First-principles data

amorphous SiO2 with 4.1×10¹⁴ OH/cm², reaction O-H* + Hf(MeCp)2Me2 → O-Hf(MeCp)2Me* + CH4 (Hf(MeCp)2Me2 = dimethylbis(methylcyclopentadienyl)hafnium) at a full inhibitor layer of (dimethylamino)trimethylsilane (bound by SiMe3(NMe2) + H* → SiC3H9* + C2H7N; 2.8 per nm²), lateral cell area: 1.45 nm²; ωB97M-V//r2SCAN+rVV10 (remark: not checked against measurements; from a constrained structure, not a true saddle; one patch of a glass that a learned potential made; the slab has a lower form); energy of the transition state with respect to the separated reactants 1.54 eV; activation barrier from the adsorbed state 2.29 eV; ΔE_TS, inhibited minus uninhibited surface, each at its best site 2.00 eV
amorphous Si3N4 with 4.3 NH2 and 4.3 NH per nm², reaction Ru(PhEt)(Et-chd) → Ru(PhEt)* + Et-chd (Ru(PhEt)(Et-chd) = (1-ethyl-1,4-cyclohexadiene)(ethylbenzene)ruthenium) at a full inhibitor layer of acetylacetone (enol) (bound by Hacac + NH2* → C5H7O2* + NH3; 3.4 per nm²), 1.16 nm² cell; HSE06-D3(BJ)//r2SCAN+rVV10 (remark: not checked against measurements; from a constrained structure, not a true saddle; its edge-sharing tetrahedra may be unusually reactive; one patch of a glass that a learned potential made; the slab has a lower form); energy of the transition state with respect to the separated reactants 4.79 eV; ΔE_TS, inhibited minus uninhibited surface, each at its best site 3.97 eV
bare (110) face of tungsten, reaction Hf(NEtMe)4 → C12H31HfN4* + H* (by C-H scission; Hf(NEtMe)4 = tetrakis(ethylmethylamido)hafnium) at a full inhibitor layer of butanal (bound by butanal → C4H7O* + ½ H2; 4.0 per nm²), less one molecule per cell,, lateral cell area: 1.48 nm²; rev-vdW-DF2//r2SCAN+rVV10 (remark: not checked against measurements); energy of the transition state with respect to the separated reactants -0.08 eV; activation barrier from the adsorbed state 0.84 eV; ΔE_TS, inhibited minus uninhibited surface, each at its best site 2.75 eV
bare (0001) face of ruthenium, reaction HfCp(NMe2)3 → C11H22HfN3* + H* (by C-H scission; HfCp(NMe2)3 = (cyclopentadienyl)tris(dimethylamido)hafnium) at a full inhibitor layer of butylphosphonic acid (bound by BuPO3H2 → PC4H10O3* + ½ H2; 5.7 per nm²), less one molecule per cell,, lateral cell area: 1.57 nm²; optB88-vdW//r2SCAN+rVV10 (remark: not checked against measurements; from a constrained structure, not a true saddle; the reference layer relaxed to a lower form); energy of the transition state with respect to the separated reactants 4.54 eV; activation barrier from the adsorbed state 5.40 eV; ΔE_TS, inhibited minus uninhibited surface, each at its best site 6.71 eV
amorphous Al2O3 with 7.2×10¹⁴ OH/cm², reaction [C2H5O]* + MoO2Cl2 → Cl* + [C2H5O]MoO2Cl at a full inhibitor layer of ethanol (bound by EtOH + OH* → C2H5O* + H2O; 5.4 per nm²), less one molecule per cell,, lateral cell area: 1.11 nm²; optB88-vdW//r2SCAN+rVV10 (remark: not checked against measurements; one patch of a glass that a learned potential made; the slab has a lower form); energy of the transition state with respect to the separated reactants -0.63 eV; activation barrier from the adsorbed state 0.40 eV; reaction energy with the products still adsorbed, referenced to the separated reactants -0.90 eV; ΔE_r for non-interacting reactants going to non-interacting products -0.28 eV
amorphous HfO2 with 6.7×10¹⁴ OH/cm², reaction [C5H7O2]* + Hf(NEtMe)4 → NEtMe* + [C5H7O2]Hf(NEtMe)3* (Hf(NEtMe)4 = tetrakis(ethylmethylamido)hafnium) at a full inhibitor layer of acetylacetone (enol) (bound by Hacac + OH* → C5H7O2* + H2O; 3.3 per nm²), lateral cell area: 1.19 nm²; r2SCAN+rVV10 (remark: not checked against measurements; a higher saddle may lie on the way; an unconfirmed saddle; one patch of a glass that a learned potential made); energy of the transition state with respect to the separated reactants 1.65 eV
bare TiN(100), reaction [C5H9O2]* + MoO2Cl2 → Cl* + [C5H9O2]MoO2Cl* at a full inhibitor layer of pivalic acid (bound by tBuCOOH → C5H9O2* + ½ H2; 3.9 per nm²), less one molecule per cell,, 1.78 nm² cell; r2SCAN+rVV10 (remark: not checked against measurements; a higher saddle may lie on the way; an unconfirmed saddle; other bonds change too); energy of the transition state with respect to the separated reactants 1.27 eV